Computed values

When the yttrium gallium nitride YGaN2 (P3m1, trigonal) (-0.75% isotropic strain within the (11-20) plane) is calculated with HSE06@PBE, the theoretical band gap is 1.96 eV.

When TaAl3 (I4/mmm) (on the lattice of VAl3) is calculated with DFT-PBEsol, the density of states within about 0.2 eV of the Fermi level is 0.134 states/eV per atom.

When perovskite KZnF3 (Pm-3m) is calculated with GW (G0W0@PBE), the theoretical band gap is 7.57 eV.

We ran DFT-PBEsol on NbHfCN (I41md, tetragonal) and found that its formation energy is -1.21 eV/atom.

When LiMg2P2 (I4/mmm) is calculated with DFT (r2SCAN), the density of states within about 0.2 eV of the Fermi level is 0.391 states/eV per atom, the Drude plasma energy (mean over directions) is 3.149 eV, the Drude plasma energy (in the basal plane) is 2.961 eV, the Drude plasma energy (along c) is 3.495 eV, the resistivity times mean free path, ρλ (mean over directions) is 22.79 10⁻¹⁶ Ω m² and the resistivity times mean free path, ρλ (in the basal plane) is 26.84 10⁻¹⁶ Ω m².

When Mo3Al (Immm) is calculated with DFT-PBE (remark: doubtful: it includes the strain energy of another functional's geometry), the formation energy is -0.10 eV/atom.

We ran PBEsol+D3 on spinel Al2HgS4 and found that its theoretical band gap is 1.46 eV.

When body-centered cubic K (at 6 GPa) is calculated with DFT (LDA), the density of states within about 0.2 eV of the Fermi level is 0.743 states/eV per atom and the mean Fermi velocity is 6.795 10⁵ m/s.

When rock-salt HfN is calculated with BLYP, the density of states within about 0.2 eV of the Fermi level is 0.322 states/eV per atom and the mean Fermi velocity is 10.53 10⁵ m/s.

We ran Stillinger-Weber (force field) on Hg2SSe (P3m1) and found that its lowest optical phonon at the zone centre (negative if imaginary) is 49.95 cm⁻¹.

We ran PET-OMAD-S (machine-learned potential) on chalcopyrite InCuTe2 and found that its shear modulus (Hill average) is 18.19 GPa, its Young's modulus (Hill average) is 48.50 GPa, its elastic constant C11 is 62.56 GPa, its elastic constant C12 is 41.17 GPa, its elastic constant C13 is 41.40 GPa and its elastic constant C33 is 63.31 GPa. Measurements on InCuTe2 (I-42d) find a Young's modulus of 64 GPa (chalcopyrite, ultrasound).

When the indium gallium phosphide InGa2P3 (I-4m2, tetragonal) is calculated with DFT-PBEsol, the formation energy is -0.32 eV/atom.

When the indium zinc antimonide InZnSb (P4/nmm, tetragonal) (keeping the NaZnSb lattice) is calculated with LDA (VWN), the theoretical band gap is 0.00 eV.

We ran DFT-PBEsol on TiCd (P4/nmm) and found that its resistivity from phonons at 300 K (in the basal plane) is 21.10 μΩ cm, its resistivity from phonons at 300 K (along c) is 25.75 μΩ cm, its electron-phonon coupling constant λ is 0.394 and its electrons' mean free path at 300 K is 8.477 nm.

When intermetallic Hf2Ir (I4/mcm, tetragonal) is calculated with DFT (r2SCAN), the density of states within about 0.4 eV of the Fermi level is 0.840 states/eV per atom.

We ran mBJ on rhombohedral NaN3 (at 2.5 GPa) and found that its theoretical smallest direct gap is 5.569 eV.